{"compound": "cubic Ti3Zn", "space_group": "Pm-3n", "method": "PBEsol", "E_f [eV atom⁻¹]": -0.1}
{"compound": "monoclinic YLu3B4", "space_group": "Cm", "method": "PET-OMAD-S (machine-learned potential)", "V/N [Å³/atom]": 16}
{"compound": "tetragonal YAuNiGe2", "space_group": "I-4m2", "method": "PBEsol", "elastic stiffness coefficient c33 [GPa]": 201.3, "elastic stiffness coefficient c44 [GPa]": 44.25, "intraband plasma frequency ωp (isotropic average) [eV]": 4.970, "intraband plasma energy for polarisation parallel to the basal plane [eV]": 4.362, "free-carrier plasma energy in the c direction [eV]": 6.003, "direction-averaged ρλ [10⁻¹⁶ Ω m²]": 13.16}
{"compound": "monoclinic MnCoNi10", "space_group": "C2/m", "method": "HSEsol", "near-Fermi-level density of states (DOS, window half-width ≈ 0.4 eV) [states/eV per atom]": 0.332, "DOS spin polarization near EF [%]": -39.12, "largest atomic spin magnetic moment [μB]": 3.887}